DFT results

## rhombohedral ordered Ta0.25Nb0.75Se2 [R-3m]
HSEsol results
remark: doubtful: it includes the strain energy of another functional's geometry
E_mix (ref. TaSe2 and NbSe2, both R-3m): -1.019 meV/atom